Task: estimate the transition-state theory on optB88-vdW//r²SCAN+rVV10 (no better than guessing on published processes) result for the initial uptake of bis(ethylcyclopentadienyl)ruthenium after the inhibitor (dimethylamino)trimethylsilane (100 Pa; a full layer wherever it stays) on adsorbate-free Ru(0001) versus β-phase Si₃N₄(0001) with coverages of 6.0 OH nm⁻² and 6.0 NH nm⁻² (precursor pressure at the surface 10 Pa) (remark: r2SCAN+rVV10 missed its lab check on sticking probabilities; first steps on ideal surfaces, not a film's selectivity; the slab has a lower form; this approach missed its lab check on selectivity; uptake on Ru(0001) is rough; uptake on hydroxylated Si3N4 may be too high).
Answer: log₁₀ of the uptake selectivity ratio, Ru(0001) over hydroxylated Si₃N₄, at 150 °C 31.9, log₁₀ of the uptake selectivity ratio, Ru(0001) over hydroxylated Si₃N₄, at 250 °C 25.7 and log₁₀ of the uptake selectivity ratio, Ru(0001) over hydroxylated Si₃N₄, at 350 °C 21.5